Simulation summary

Nitrogen on the phosphorus site next to a phosphorus antisite on the indium site (N_P–P_In) in zinc-blende indium(III) phosphide (S = 1/2 center, net charge +1, symmetry ~C3v) was studied in HSE (remark: this charge is never the stable one), where its total indium spin population equals -0.03 electrons, its total nitrogen spin population equals 0.87 electrons and its total phosphorus spin population equals 0.15 electrons.